Computed values

| Crystal | Space group | Case | Functional | Remark | Result |
|---|---|---|---|---|---|
| δ-HfN | - | -1.5% (001) biaxial strain | DFT (PBE) | - | N(E) within ~0.2 eV of EF 0.303 states/eV per atom; mean Fermi velocity ⟨vF⟩ 10.83 10⁵ m/s; strain energy per atom 11.61 meV atom⁻¹; mean in-plane normal stress in the tension-positive convention -11.35 GPa |
| Hf2Zr2NbN5 | R3m | -4.5% biaxial strain in the (0001) plane | rev-vdW-DF2 | - | N(E) within ~0.2 eV of EF 0.308 states/eV per atom |
| tetragonal Fe₃Ni₂ | No. 139 | - | DFT (PBEsol) | doubtful | N(E) within ~0.2 eV of EF 1.468 states/eV per atom; degree of spin polarisation around EF -74.67 % |
| hexagonal Co₃Al | No. 187 | - | LAK | - | N(E) within ~0.2 eV of EF 0.605 states/eV per atom; mean Fermi velocity ⟨vF⟩ 3.692 10⁵ m/s; degree of spin polarisation around EF -45.25 %; maximum local spin moment 2.001 μB |
| rhombohedral Hf₅CN₄ | No. 166 | -0.8% (0001) biaxial strain | DFT (PBE) | - | N(E) within ~0.2 eV of EF 0.283 states/eV per atom; strain energy per atom 2.424 meV atom⁻¹; mean in-plane normal stress in the tension-positive convention -4.011 GPa |
| orthorhombic InGa | No. 39 | under uniaxial strain of +2.4% in the [001] direction | PBEsol+D3(BJ) | - | N(E) within ~0.2 eV of EF 0.224 states/eV per atom |
| rhombohedral LiAlPI | No. 160 | - | DFT-LDA | doubtful | N(E) within ~0.2 eV of EF 0.150 states/eV per atom |
| orthorhombic YMoPt₂ | No. 38 | - | SCAN | doubtful: the average over energy may be far from the value at the Fermi level itself, and can even change the other way | N(E) within ~0.2 eV of EF 0.584 states/eV per atom; mean Fermi velocity ⟨vF⟩ 2.897 10⁵ m/s |
| NbNi3 | Pm-3m | at 7.5 GPa | DFT-LDA | - | N(E) within ~0.2 eV of EF 1.654 states/eV per atom; mean Fermi velocity ⟨vF⟩ 1.658 10⁵ m/s; maximum local spin moment 0.000 μB |
| orthorhombic Ta₃Nb₅ | No. 47 | - | DFT (r2SCAN) | - | N(E) within ~0.2 eV of EF 1.385 states/eV per atom |
| cubic YPt₃B | No. 221 | - | DFT-LDA | - | N(E) within ~0.2 eV of EF 0.587 states/eV per atom |
| tetragonal RhPtAl₂ | No. 123 | -2.25% (001) biaxial strain | DFT (r2SCAN) | - | N(E) within ~0.2 eV of EF 0.516 states/eV per atom; mean Fermi velocity ⟨vF⟩ 4.919 10⁵ m/s; strain energy per atom 11.81 meV atom⁻¹; mean in-plane normal stress in the tension-positive convention -0.805 GPa |
| In3GaN3As | Pm | -1.2% uniaxial strain along [100] | DFT-LDA | - | N(E) within ~0.2 eV of EF 0.115 states/eV per atom; strain energy per atom 1.373 meV atom⁻¹; stress along the uniaxial loading direction (positive for tension) -2.174 GPa |
| BiInAsSb | R3m | - | DFT (PBE) | - | N(E) within ~0.2 eV of EF 0.613 states/eV per atom |
| monoclinic Pt₂Ni₂SiGe₃ | No. 6 | -2% (001) biaxial strain | DFT (PBE) | - | N(E) within ~0.2 eV of EF 0.369 states/eV per atom |
| trigonal TiReS₃Se | No. 156 | at 1.5 GPa | PBE+D3(BJ) | - | N(E) within ~0.2 eV of EF 0.672 states/eV per atom |